Computed values

According to RPBE on rescaled r2SCAN geometries, one S atom captured by the C monovacancy in CMo2 (Pbcn, #60) (S coordinated by 6 Mo) (remark: not checked against measurements; the lowest interstitial has a host atom off its site, which may take a high barrier to reach; in the undisturbed crystal it would dissolve less, bind to vacancies more strongly and perhaps move faster) has a binding energy Eb between the vacancy and the S interstitial (zero-point vibrations omitted, positive if binding is favourable) of 1.98 eV and a vacancy trap binding energy for the sulfur interstitial (attraction positive, r2SCAN ZPVE included) of 1.98 eV.

At the DD-PBE0 on HSE06 geometries level, vanadium incorporated on the Hf sublattice in monoclinic HfO2 (charge -2, spin 3/2, about C1 symmetry, nucleus: Hf with 7 O at 2.01 to 2.27 Å, 3.11 Å from the atom with the most spin) (remark: hardly checked against measurements for such a metal; the isotropic part lacks core polarization) shows an isotropic hyperfine coupling constant of ¹⁷⁷Hf of 3.64 MHz and a ¹⁷⁷Hf anisotropic hyperfine parameter b (A∥ = a + 2b) of 0.09 MHz.

According to r2SCAN on r2SCAN+rVV10 geometries, a surface Cu atom (bonded to H and 9 Cu, and to O of the adsorbate; 0.2 Å above the adsorbate-free surface's top heavy atom) beside the adsorbed product of the step OH* → O* + H* (earlier: OH is adsorbed alone) on clean (111) surface of copper (surface coverage 1.14 nm⁻²) (remark: the product may have lower forms) has a Bader charge on Cu in the ground state of 0.35 e and a Bader atomic charge q(Cu) in the core-hole final state, hole charge counted of 0.83 e.

According to HSE06 + one-dimensional multiphonon theory, the F_O defect in α-quartz GeO2 (P3_121, #152) (total magnetization (μB): 1 for q = 0, 0 for q = -1, metastable minimum for q = 0) (remark: one charge is never the lowest (negative U); it has rearranged away from the named sites; the carrier moves to other atoms on the way, and a lower barrier may exist; one vibration describes it poorly; other routes probably dominate; depends on where the coupling is taken; such values missed their lab check badly, and real capture can be far faster) has a hole trapping cross-section at 300 K, direct multiphonon mechanism, trap charge -1 before capture of 1.4e-18 cm², a hole trapping cross-section at 150 K, direct multiphonon mechanism, trap charge -1 before capture of 5.8e-19 cm², a hole trapping cross-section at 450 K, direct multiphonon mechanism, trap charge -1 before capture of 4.8e-18 cm², a Cp (300 K, direct multiphonon capture, defect charge q = -1 before capture) of 5.1e-12 cm³/s and an activation energy of the hole capture cross section near 300 K for charge state -1 of 0.06 eV.

According to transition-state theory on rev-vdW-DF2//r2SCAN+rVV10, the reaction O-H* + Sn(dmamp)2 → O-Sn(dmamp)* + Hdmamp (first ligand exchange; dmamp = 1-dimethylamino-2-methyl-2-propoxo) on hydroxylated rutile SnO2(110), with 4.7 terminal OH and 4.7 bridging OH per nm² (1.29 nm² cell) (remark: r2SCAN+rVV10 missed its lab check on barriers; a lower path may exist; crowded by its periodic images; sensitive to the slab's thickness) has a log10[k(100 °C)/s⁻¹], starting from the adsorbed state of 7.1, a log10[k(200 °C)/s⁻¹], starting from the adsorbed state of 8.4, a log10[k(300 °C)/s⁻¹], starting from the adsorbed state of 9.2 and a log10[k(400 °C)/s⁻¹], starting from the adsorbed state of 9.8.

According to r²SCAN, a free-standing 3.66 nm thick (001) film of Al3Zr (I4/mmm) (D023 structure, 25 atomic layers, both faces Al-terminated and cut 2.14 Å above the next Al/Zr layer, 300 K, current along [010]) (remark: not checked against measurements) has a G_ball/W (ΔEF = -0.2 eV) of 19.0 G₀/nm, a G_ball/W (ΔEF = -0.1 eV) of 19.8 G₀/nm, a G_ball/W (ΔEF = +0.1 eV) of 21.2 G₀/nm and a G_ball/W (ΔEF = +0.2 eV) of 22.4 G₀/nm.

At the HSE06 ΔSCF on r2SCAN geometries level, an O atom (of a hydroxyl; neighbours Zn at 2.04 Å (which has 4 O), In at 2.25 Å (6 O), In at 2.37 Å (6 O); H at 0.969 Å; 0.97 Å from the defect) at interstitial H (charge +1; as a hydroxyl; nearest metals Zn at 2.3 Å, Zn at 2.3 Å, In at 2.5 Å, In at 2.6 Å and In at 2.7 Å) in amorphous oxide of In and Zn in the atomic ratio 5:1 (remark: a learned potential made the glass; without the cell's charged background, about 0.2 eV higher per unit of positive charge) shows an O 1s binding energy relative to the average for oxygen in the defect-free film of 1.70 eV.

According to DD-r2SCAN + one-dimensional multiphonon theory with HSE06 coupling, the Zr_C defect in diamond (C) (total magnetic moment 1 μB for q = +1 and 0 μB for q = 0) (remark: from an extrapolated curve; such values missed their lab check badly, and real capture can be far faster) has a hole trapping cross-section at 300 K, direct multiphonon mechanism, trap charge 0 before capture of 1.1e-15 cm².

According to r2SCAN+rVV10, a short-circuited Al(001)/PbZr0.5Ti0.5O3(001)/Al(001) capacitor with a tetragonal P4mm film (16 cation planes thick, ending in (Zr,Ti)O2 below and PbO above, ordered alloy, fcc Al strained to fit the film, abrupt single-domain model, polarized toward the top interface, planes counted from the interface that the polarization points away from) (remark: not checked against measurements; an electrode reconstructed) has a g(EF) for cation layer 7 of 0.00016 per eV per cation, a g(EF) for cation layer 8 of 2.7e-06 per eV per cation, a g(EF) for cation layer 9 of 2.2e-06 per eV per cation, a g(EF) for cation layer 10 of 6.2e-06 per eV per cation, a g(EF) for cation layer 11 of 2.6e-05 per eV per cation and a g(EF) for cation layer 12 of 8e-05 per eV per cation.

According to ωB97M-V/SMD//B3LYP-D4, the aqueous oxidation of the Si-Si bond of SiH(SiH3)2-SiH3 (a cluster model of silicon) by H2O2 (4 further explicit waters, etchant at 1 mol/L, multistep oxidation) (remark: this method missed its lab check) has a ΔE_elec of the reactant complex vs. separated reactants of -21.5 kJ/mol, a ΔE_INT with the bond unbroken vs. separated reactants of 40.8 kJ/mol, an electronic energy of the second transition state relative to the separated reactants (Si-O forms, Si-Si breaks, O-O breaks and 2 H transfers) of 77.6 kJ/mol and an electronic energy of the post-reactive complex measured from the reactants at infinite separation of -506.9 kJ/mol.

At the r2SCAN molecular dynamics level, one impact of a neutral 50 eV Ar atom on Si(111) surface with every top-layer atom capped by a single Cl (normal incidence, aimed 0.1 Å from the highest Si atom, on a line passing 0.10 Å from an Cl 2.1 Å above the top and 0.10 Å from an Si at the top, slab at 0 K, depths below the host's highest atom, negative above it) (remark: one trajectory, not a mean) shows a kinetic energy (KE) of the substrate atoms at a simulation time of 219.9 fs of 6.84 eV and a kinetic energy (KE) of the substrate atoms at a simulation time of 303.9 fs of 5.49 eV.

According to ωB97M-V//r2SCAN+rVV10, the etch step (*O)3Si(OH) + HF(g) + NH3(g) → (*O)2SiF(OH) + *OH + NH3(g) (HF breaking the Si-O back bond, with NH3 as the proton's relay) on amorphous SiO2 surface with 4.1 OH nm⁻² (Si site with initial Si–O bond lengths of 1.59, 1.61, 1.64 and 1.65 Å, cell area 1.45 nm²) (remark: not checked against measurements; one patch of a glass that a learned potential made; one site of one small amorphous model; the surface is metastable, as it has a lower form) has an E_rxn, isolated reactants to isolated products of -1.29 eV, a most favorable ΔEr among the sites examined, with reactants and products both at infinite separation of -1.39 eV, a reaction energy to the adsorbed products, referenced to the separated reactants, excluding desorption of -2.10 eV and an E_des(product) of 0.81 eV.

At the DD-PBE0 on HSE06 geometries level, Al_Zr–H_i in HfO4Zr (Pc, #7) (polar orthorhombic phase, Hf and Zr in alternate (001) planes, charge +1, spin 1/2, about C1 symmetry, nucleus: Hf with 7 O at 2.05 to 2.27 Å, 2.11 Å from the atom with the most spin) (remark: a lower, rearranged state exists) shows an integrated spin magnetization in the atom's Voronoi volume of -0.007 electrons.

According to HSE, H_i near the a-ZrO2/a-Al2O3 interface (amorphous Al2O3 layer, 1.4 Å away from interface 2, bonded to 1 oxygen when the charge is +1 and to 1 zirconium when it is -1) (remark: one site in one model; a metastable level; includes a wider rearrangement of the stack; the H stays a proton, with its electrons on the stack's own atoms; its depth differs with its charge; this method missed its lab check) has a (+1/0) charge transition level above the a-ZrO2 VBM of 4.84 eV, a separation between the amorphous ZrO2 conduction-band edge and the +1/0 trap level, EC − Et of 0.22 eV, a (+1/0) charge transition level above the a-Al2O3 VBM of 4.49 eV and a separation between the amorphous Al2O3 conduction-band edge and the +1/0 trap level, EC − Et of 0.95 eV.

At the r²SCAN level, an interstitial Ta impurity in carbon-doped silicon oxide (SiCOH) with 2 CH3 per 3 Si (q = 0, mean over supercells) (remark: the glass is a bond-switching model; a saddle is unconfirmed; an electronic state is unsure; charge or spin leaves the guest in some cells) shows a Bader charge of Ta at the transition state of migration of 1.21 e, a total magnetic moment at the transition state of migration of 3 Bohr magnetons, a nearest-neighbor distance of Ta at the transition state of migration of 1.77 Å and a deformation energy of the glass at the diffusion transition state of 8.68 eV.

At the ωB97M-V//ωB97X-D3(BJ) level, the gas-phase dissociative electron attachment e⁻ + La(NMe2)3 → La(NMe2)2 + NMe2⁻ (remark: not checked against measurements) shows a 0 K thermochemical threshold energy of 3.00 eV.

At the optB86b-vdW level, a 0°-aligned GaSe bilayer with one layer shifting laterally from AbbA BccB to AbbA CaaC registry (P⊥ = 1 GPa, sites bottom → top, anions uppercase) (remark: the same calculation in r2SCAN+rVV10 missed its lab check; sensitive to the choice of valence shells) shows a shear domain wall width (Frenkel-Kontorova model) of 3.32 nm.

According to r2SCAN+rVV10, SF4 adsorbed at the bare (-111) face of monoclinic ZrO2 (molecular adsorption, coverage 0.75 nm⁻²) (remark: not checked against measurements; at best metastable, as a reacted form is lower in r2SCAN+rVV10) has an adsorbate binding energy Eb (more negative = stronger binding) of -0.93 eV.

According to r2SCAN ΔSCF on r2SCAN+rVV10 geometries, an O atom (in C2H3O2; bonded to C, and to 2 Y of the surface) of reacted acetic acid (split into C2H3O2 (on Y) and H (on O)) on fluorinated bixbyite Y2O3(111), with 3.1 bridging F per nm² (coverage 0.52 per nm²) (remark: its lab check passed, but had no case like this; other products may be lower) has an O 1s BE (vs. E_vac of the adsorbate-free surface, one-point calibration to experiment) of 536.64 eV, an oxygen 1s core-electron binding energy shift (ΔCEBE) from the same level in the substrate of 2.67 eV, an initial-state contribution to the O 1s core-level shift relative to the substrate peak of 1.55 eV and a final-state component of the O 1s CLS (referenced to the substrate line) of 1.12 eV.

At the HSE06 on r2SCAN geometries level, an In atom (bonded to 6 O at 2.07 to 2.53 Å) in amorphous oxide of In and Ga in the atomic ratio 3:1 (undefected host, quenched structure no. 6) (remark: such values missed their lab check, which had only other elements; a learned potential made the glass; the sign means little, as η is near 1) shows a C_Q(¹¹⁵In) of -183 MHz.

According to r2SCAN+rVV10//rev-vdW-DF2, SiH2Cl2* dissociation to SiH2Cl* + Cl* on the (111) face of Si-terminated NiSi2 carrying 1.7 PF3 per nm² (surface cell area 1.15 nm²) (remark: the same calculation in rev-vdW-DF2 missed its lab check on clean surfaces' barriers; only an estimate, as no saddle converged) has a transition-state energy relative to that on the clean surface, both referenced to the gas phase of -0.09 eV.

According to HSE06 on r2SCAN geometries, an extra Rh atom in amorphous GeSe (charge +3, Fermi level at mid-gap, mean over cells' lowest sites) (remark: not checked against measurements; a learned potential made the glass) has a solution energy referenced to the isolated Rh atom of -4.86 eV.

According to r²SCAN, Au at the Ru/TiN coincidence phase boundary, (0001) plane of Ru against the Ti-terminated (111) plane of TiN (one impurity atom per 1.01 nm², near-coincidence match of 16:13 surface cells, in-plane rotation 13.9°, misfit accommodated by straining TiN 0.3% and 0.3%) (remark: not checked against measurements; an idealized interface, with no sites tried inside the TiN; the conductor would break within itself first) has a ΔE_seg (free surface) for a solute moving from a bulk Ru substitutional site onto the Ru fracture surface, negative if bound of -1.62 eV.

According to spin-polarized r2SCAN+rVV10 on geometries relaxed without spin, a tetragonal P4mm PbZr0.5Ti0.5O3(001) slab between two Co-terminated CoAl(001) contacts held at the same potential (16 cation planes thick, ending in (Zr,Ti)O2 below and PbO above, ordered alloy, CsCl-type CoAl strained to fit the film, abrupt single-domain model, polarized away from the top interface) (remark: the same calculation in HSE06 missed its lab check; sensitive to spin; a band edge is near the Fermi level in r2SCAN+rVV10, so carriers may spill into the film) has an electron injection barrier at the electrode from which the polarization points away of 1.04 eV, an EC − EF at the interface that the polarisation points towards of 0.16 eV, a p-type SBH (polarization away from the interface) of 1.78 eV and a hole Schottky barrier height with polarization pointing toward the interface of 2.67 eV.